Computed values

| Crystal | Symmetry | Case | Method | Remark | Result |
|---|---|---|---|---|---|
| the gas-phase dissociative ionization e⁻ + IrMe → Ir⁺ + CH3 + 2 e⁻ | - | - | ωB97M-V//ωB97X-D3(BJ) | not checked against measurements; a ground state's spin is unsure | thermodynamic threshold (T = 0 K) 11.71 eV |
| HZO | Pc, no. 7 | hafnium-site yttrium, atomically ordered alloy, global-minimum geometry for each charge state q | HSE06 | not checked against measurements | formation energy change ΔE_form at the VBM for defect charge -1 and a -1.5% hydrostatic change in cell volume 149 meV; formation energy change ΔE_form at the VBM for defect charge -1 and a +1.5% hydrostatic change in cell volume -140 meV; strain-induced shift in formation energy under -2% in-plane biaxial strain on (001), q = -1, E_F = E_VBM 251 meV; strain-induced shift in formation energy under +2% in-plane biaxial strain on (001), q = -1, E_F = E_VBM -218 meV; ΔE^f (q = -1, E_F = E_v, σ ∥ [100], ε = -1%) 13 meV; ΔE^f (q = -1, E_F = E_v, σ ∥ [100], ε = +1%) -11 meV |
| gas-phase dissociative ionization e⁻ + WO2(NEtMe)2 → WO2(NEtMe)⁺ (rearranged) + NEtMe + 2 e⁻ | - | - | ωB97M-V//ωB97X-D3(BJ) | not checked against measurements | thermodynamic threshold (T = 0 K) 11.90 eV |
| gas-phase abstraction Ni(tmeda)Cl2 + H → Ni(CH3N(CH3)CH2CHN(CH3)CH3)Cl2 + H2 | - | tmeda: tetramethylethylenediamine | PBE0-D3(BJ)//ωB97X-D3(BJ) | the same calculation in ωB97M-V missed its lab check on transition metals' reaction enthalpies; spin-contaminated | Δ_rH(298 K) -66.5 kJ/mol |
| clean Si(111)-2×2 with adatoms | - | gain peak (mostly the symmetric B-H stretch of BH3 bonded to Si) in the infrared difference spectrum (after less before, reacting groups only, field normal to the surface, 20 cm-1 line width) of the step B2H6(g) → BH3* + BH3(g) (at an adatom and the nearest rest atom (bare Si and bare Si)), 1.5 nm² supercell | r2SCAN+rVV10 | not checked against measurements; this method's intensities are noisy on Si and Ge, and weak ones by twofold or more; the product may have lower forms | IR band strength gained per cell, quoted for a single line with the same peak height 17 km/mol |
| a free-standing (111) film of 5 cation layers cut from polar orthorhombic (Pca21) HfO2 | - | polar axis c, with 2 H2O taken up on each face per 45 Å² cell | LDA on r2SCAN+rVV10 geometries | not checked against measurements | bulk energy of the parent phase with respect to monoclinic P21/c bulk 48.6 meV per cation |
| t-phase (P42/nmc) HfO2 with Ce dopants on 6.25% of cation sites filling adjacent cation planes in turn, planes normal to b in the polar phase | - | no applied stress or strain, modeled with a Hf30Ce2O64 cell | HSE06 on r2SCAN+rVV10 geometries | not checked against measurements | E_HOMO − E_HOMO(polar Pca2_1 phase), anion-aligned -0.16 eV; CBM position referenced to the CBM of the polar Pca21 phase, using anion alignment 0.08 eV |
| Ru(0001) with one hcp-bound O atom per four top-layer Ru atoms (2×2 periodicity) | - | surface Ru atom (bonded to H and 9 Ru, and to B of the adsorbate; 1.2 Å below the adsorbate-free surface's top heavy atom) beside intact adsorbed B2H6, adsorbate coverage of 0.99 per nm² | r2SCAN+rVV10 | at best metastable, as a reacted form is lower | bond distance R(Ru–H) 1.77 Å; min. Ru-Ru bond distance 2.59 Å; longest Ru–Ru bond length 2.72 Å; length of the Ru-B bond to the adsorbed species 2.60 Å |